Simulation summary

When the reaction O-SiH3* + glycol → O-SiH2(OCH2CH2OH)* + H2 (co-reactant's ligand exchange; following O-H* + SiH3(NiPr2) → O-SiH3* + HNiPr2; the grafted Si is bonded to one O of the surface) on (101) surface of α-cristobalite SiO2 with 4.9 Q³ silanols per nm² (periodic cell with a 1.63 nm² cross section) is calculated with HSE06-D3(BJ)//r²SCAN+rVV10 (remark: r2SCAN+rVV10 missed its lab check on barriers; a higher saddle may lie on the way), the reaction barrier with respect to the adsorbed initial state is 1.51 eV, the E(TS) − E(separated reactants) is 0.53 eV and the transition-state energy relative to the adsorbed products is 1.98 eV.